DFT results

| formula | space group | case | theory | remark | result |
|---|---|---|---|---|---|
| Bi3Zn2Ti2La4AsO4 | Fmm2, No. 42 | - | DFT (r2SCAN) | - | DOS near EF (about ±0.4 eV) 0.532 states/eV per atom |
| Au3Ni | P4/mmm, No. 123 | copper-on-gold substitution (Cu_Au) (next to 12 Au), sublattice concentration 1/24 | hybrid DFT (HSE06) | - | DOS near EF (about ±0.4 eV) 0.427 states/eV per atom |
| Fe2UB6 | Immm, No. 71 | - | DFT (r2SCAN) | - | DOS near EF (about ±0.4 eV) 0.530 states/eV per atom; near-EF spin polarization 32.42 %; maximum site-projected spin moment 1.742 μ_B |
| Ru2MoZr3Si3 | Cm, No. 8 | hafnium-on-zirconium substitution (Hf_Zr) (site 1 of 2), sublattice concentration 1/9 | DFT (PBEsol) | - | DOS near EF (about ±0.4 eV) 0.384 states/eV per atom |
| Cu14ZnGe | Amm2 | neutral Cu vacancy (site 3 of 7), 48-atom cell | HISS | - | DOS near EF (about ±0.4 eV) 0.218 states/eV per atom |
| Pd9Hf2La | P4/mmm, No. 123 | vanadium-on-hafnium substitution, sublattice concentration 1/4 | HSEsol | - | DOS near EF (about ±0.4 eV) 0.145 states/eV per atom; near-EF spin polarization 6.67 %; total magnetization of the cell 2.195 μ_B; maximum site-projected spin moment 2.062 μ_B |
| Nb3Ir | Pm-3n | Zr substituting for Ir, 1 in 8 | DFT (r2SCAN) | - | DOS near EF (about ±0.4 eV) 0.744 states/eV per atom |
| Ta2Hf5C7 | P-1, No. 2 | - | r2SCAN+D3(BJ)-ATM | - | DOS near EF (about ±0.4 eV) 0.189 states/eV per atom |
| Ni3Zn4 | P63/m | In substituting for Zn (next to 9 Ni and 3 Zn), 1 in 16 | DFT (PBEsol) | - | DOS near EF (about ±0.4 eV) 0.522 states/eV per atom |
| AuPtMg2Ba | I4mm, No. 107 | - | r2SCAN+D3(BJ)-ATM | - | DOS near EF (about ±0.4 eV) 0.391 states/eV per atom |
| Pt3SSe2Te3 | Cm, No. 8 | neutral selenium antisite on the tellurium site (Se_Te) (site 1 of 3), 27-atom simulation cell | MS2 | - | DOS near EF (about ±0.4 eV) 0.279 states/eV per atom |
| Al2NbHf3 | P-3m1, No. 164 | tungsten-on-hafnium substitution (W_Hf) (11-fold site), sublattice concentration 1/18 | DFT (PBEsol) | - | DOS near EF (about ±0.4 eV) 0.744 states/eV per atom |
| filled skutterudite Ru4PrAs12 | - | iridium-on-ruthenium substitution (Ir_Ru), sublattice concentration 1/8 | HISS | - | DOS near EF (about ±0.4 eV) 0.262 states/eV per atom; near-EF spin polarization 3.30 %; total magnetization of the cell 3.965 μ_B; maximum site-projected spin moment 2.031 μ_B |
| Ga6Ag5Mg | C2/m, No. 12 | neutral magnesium antisite on the silver site (Mg_Ag) (next to 6 Ag and 6 Ga), 36-atom simulation cell | r2SCAN+SOC | - | DOS near EF (about ±0.4 eV) 0.321 states/eV per atom |
| Al7AgCa2 | P4mm, No. 99 | - | r2SCAN+SOC | - | DOS near EF (about ±0.4 eV) 0.231 states/eV per atom |
| Au4YCa3 | Im-3m, No. 229 | neutral gold antisite on the calcium site (Au_Ca), 32-atom simulation cell | BEEF-vdW | - | DOS near EF (about ±0.4 eV) 0.635 states/eV per atom |
| InRu3V2 | P4/mmm, No. 123 | neutral indium antisite on the vanadium site (In_V), 24-atom simulation cell | DFT (r2SCAN) | - | DOS near EF (about ±0.4 eV) 0.775 states/eV per atom |
| ZnSrSi | P63/mmc, No. 194 | neutral strontium monovacancy (V_Sr), 24-atom simulation cell | HSEsol | - | DOS near EF (about ±0.4 eV) 0.315 states/eV per atom |
| ZnRh4La2Ge3 | C222, No. 21 | tin-on-germanium substitution (Sn_Ge) (4-fold site), sublattice concentration 1/9 | MS-PBEl | - | DOS near EF (about ±0.4 eV) 0.588 states/eV per atom |
| Pd14FeTa | P4/mmm, No. 123 | indium-on-palladium substitution (In_Pd) (site 4 of 5), sublattice concentration 1/28 | r2SCAN+rVV10 | - | DOS near EF (about ±0.4 eV) 0.788 states/eV per atom; near-EF spin polarization -11.01 %; total magnetization of the cell 8.412 μ_B; maximum site-projected spin moment 3.571 μ_B |
| Y8CSe3S4 | R-3m | - | hybrid DFT (HSE06) | - | DOS near EF (about ±0.4 eV) 0.296 states/eV per atom |
| MoNb2TaGe8 | Pm, No. 6 | - | hybrid DFT (HSE06) | - | DOS near EF (about ±0.4 eV) 0.364 states/eV per atom |
| Sn3CdTe4 | P4/mmm, No. 123 | - | r2SCAN+SOC | doubtful | DOS near EF (about ±0.4 eV) 0.157 states/eV per atom |
| Sn2CuPt9 | P4/mmm, No. 123 | gold-on-platinum substitution (Au_Pt) (site 4 of 4), sublattice concentration 1/18 | DFT (r2SCAN) | - | DOS near EF (about ±0.4 eV) 0.679 states/eV per atom |
| BiIn7Au4 | P-43m, No. 215 | neutral indium monovacancy (V_In) (site 3 of 3), 24-atom simulation cell | SOGGA | - | DOS near EF (about ±0.4 eV) 0.346 states/eV per atom |
| V8Ta3Zr | P3m1, No. 156 | - | DFT (PBEsol) | - | DOS near EF (about ±0.4 eV) 1.125 states/eV per atom |
| Ag3Sr5 | Fmmm, No. 69 | neutral strontium self-interstitial (Sr_i), 32-atom simulation cell | AM05 | - | DOS near EF (about ±0.4 eV) 0.704 states/eV per atom |
| Ga5Pd | I4/mcm, No. 140 | - | DFT (PBEsol) | doubtful | DOS near EF (about ±0.4 eV) 0.248 states/eV per atom |
| InBP2 | R3m, No. 160 | sulfur-on-phosphorus substitution (S_P) (next to 3 B), x_S = 25% | hybrid DFT (HSE06) | - | DOS near EF (about ±0.4 eV) 0.159 states/eV per atom |
| CoZrGe | Pnma, No. 62 | - | HSEsol | - | DOS near EF (about ±0.4 eV) 0.491 states/eV per atom |
| Sc3CAs | Cmcm | - | rMS-RPBEl | - | DOS near EF (about ±0.4 eV) 0.682 states/eV per atom |
| HfZr6N7 | C2/m | neutral N vacancy (site 3 of 4), 28-atom cell | DFT (r2SCAN) | - | DOS near EF (about ±0.4 eV) 0.320 states/eV per atom |